Calculated properties

At the HSE06 with spin-orbit coupling level, CdO (Pm-3m) shows a spin–orbit lowering of the HSE06 gap E_g of 0.00 eV.